Simulation summary

Calculations on BaZnIn2Sn in Imm2 with DFT-r2SCAN yield a perceptual lightness L* of 81, a colour parameter a* of 1, a b* value of -2 and a chroma in the CIE L*a*b* colour space of 2.
With DFT-r2SCAN, we obtain for Ca2Pt2Sn in Immm a G-modulus of 37.7 GPa, a Young's modulus of 98.8 GPa, a Poisson's ratio of 0.31, a ρ of 8.66 g/cc, a B of 82.4 GPa and a universal anisotropy index (5G_V/G_R + K_V/K_R − 6) of 0.70.
Calculations on Y2CuGeBi in P63/mmc with DFT-HSE06 yield a calculated band-gap energy of 0.00 eV.
Calculations on CuAu3Ge in P21/m with DFT-r2SCAN yield a per-atom electron population of the occupied Cu(3d) states of 9.8, a Cu 3d-band center vs. E_F (occupied states) of -2.51 eV, a per-atom electron population of the occupied Au(5d) states of 9.7, an Au 5d-band center vs. E_F (occupied states) of -4.73 eV, a per-atom electron population of the occupied Ge(4s) states of 1.8 and a Ge 4s-band center vs. E_F (occupied states) of -8.18 eV.
With DFT-r2SCAN, we obtain for Nb4C3As in P63/mmc a real part of the dielectric constant at a wavelength of 633 nm of -6.4 and an Im(ε) at 633 nm of 33.
With r2SCAN+U, we obtain for Na2CaCoO4 in I-4 a conduction-band density-of-states effective mass of 22 m0, a 300 K effective density of conduction-band states N_C of 2.6e+21 cm⁻³, an energy distance to the next-lowest conduction band with the same spin orientation of 0.00 eV, a m_h of 18 m0, a m*_DOS,h of 14 m0 and a N_v at room temperature of 1.3e+21 cm⁻³.
With r2SCAN+rVV10, we obtain for Ba4AuBi2As2 in C2/m a R(450 nm) of 43 %, a R(550 nm) of 40 %, a R(633 nm) of 39 % and a R(650 nm) of 39 %.
With DFT-r2SCAN, we obtain for Li5NbO5 in C2/c a K_0 of 82 GPa.
As measured, LuPO4 (I41/amd) has a band gap of 8.27 eV (approximate). With r2SCAN + spin-orbit coupling, we obtain for LuPO4 in I41/a a r2SCAN-calculated gap including spin-orbit effects of 6.54 eV.
Calculations on C11H10N2O5S in P-1 with r2SCAN+rVV10 yield a cell volume per atom of 9.8 Å3/atom.
With DFT-HSE06, we obtain for NdCl3·6H2O in P2/c (remark: 4f levels left out) a calculated band-gap energy of 7.02 eV.
With r2SCAN+rVV10, we obtain for PtSO4 in Ibam an effective mass of electrons in the layer plane of 0.44 m0, a conduction-band density-of-states effective mass of 1.6 m0, a 300 K effective density of conduction-band states N_C of 5.3e+19 cm⁻³, a gap to the next-higher conduction band of 1.75 eV, a m_h of 2.5 m0 and an in-plane hole mass of 2.1 m0.